Calculations on CrO2 (Pnma) with r²SCAN yield a magnetisation of 0.75 T and a spin polarisation at Fermi level of 100 %. Measurements on CrO2 (rutile, P42/mnm) find a saturation magnetisation of 0.647 T (293 K).
With r²SCAN+rVV10, we obtain for MnTaS4 (C2/m) a magnetisation of 0.38 T and a spin polarisation at Fermi level of 49 %.
With r²SCAN, we obtain for fcc Ni a magnetisation of 0.82 T and a spin polarisation at Fermi level of -76 %. As measured, it has a saturation magnetisation of 0.641 T (fcc, 0 K, bulk).
Calculations on A-site-ordered BaLaMn2O6 with r²SCAN yield a magnetisation of 0.69 T and a spin polarisation at Fermi level of 100 %. As measured, it has a saturation moment per atom of 0.6 μB (A-site ordered perovskite, tetragonal, in 5 T field, magnetization).
Calculations on Cu2NiMn3O8 (R-3m) with r²SCAN yield a magnetisation of 0.58 T. In experiments on CuNi0.5Mn1.5O4 (alloy, spinel), the saturation moment per atom is 0.45 μB (4.2 K).
Calculations on C15 YFe2 (Fd-3m) with r²SCAN yield a magnetisation of 0.86 T and a spin polarisation at Fermi level of -75 %. Experiment gives YFe2 (Fd-3m) a saturation moment per atom of 0.967 μB (cubic, magnetization).
Calculations on NiF3 (R-3) with r²SCAN+U yield a magnetisation of 0.27 T.
With r²SCAN+U+rVV10, we obtain for CaVCl4 (C2/m) a magnetisation of 0.24 T.
Calculations on Ba4S3 (R-3m) with r²SCAN+rVV10 yield a magnetisation of 0.016 T and a spin polarisation at Fermi level of -23 %.
Calculations on V3O5F (Pmn21) with r²SCAN yield a magnetisation of 0.51 T and a spin polarisation at Fermi level of 100 %.
With r²SCAN+U+rVV10, we obtain for CaMnCl6 (C2) a magnetisation of 0.17 T.
With r²SCAN+rVV10, we obtain for Ag2IrCl6 (R-3) a magnetisation of 0.056 T and a spin polarisation at Fermi level of -72 %.
Calculations on MnPd12Ag3 (P4/mmm) with r²SCAN yield a magnetisation of 0.33 T and a spin polarisation at Fermi level of -31 %.
Calculations on Ca2CoRhO6 (P-1) with r²SCAN yield a magnetisation of 0.22 T and a spin polarisation at Fermi level of -100 %.
Calculations on CsOsP (P4/nmm) with r²SCAN+rVV10 yield a magnetisation of 0.020 T and a spin polarisation at Fermi level of 5 %.
With r²SCAN+rVV10, we obtain for Ba6Pt2As (C2/m) a magnetisation of 0.011 T and a spin polarisation at Fermi level of 7 %.